Computed values

Calculations on the wurtzite polymorph of Al<sub>0.67</sub>Sc<sub>0.33</sub>N with P substituting for 4.17 of every 100 anions (fully relaxed Al<sub>32</sub>Sc<sub>16</sub>P<sub>2</sub>N<sub>46</sub> supercell, one special quasi-random structure) with HSE (remark: not checked against measurements) yield an a-axis lattice parameter of 3.288 Å and a c-axis lattice parameter of 5.058 Å.
Calculations on B4 Al<sub>0.75</sub>Sc<sub>0.25</sub>N with 4.17% cation deficiency and 4.17% nitrogen deficiency in the form of charge-compensating vacancies (fully relaxed Al<sub>34</sub>Sc<sub>12</sub>N<sub>46</sub> supercell, one special quasi-random structure) with HSE yield an a-axis lattice parameter of 3.248 Å and a c-axis lattice parameter of 4.940 Å.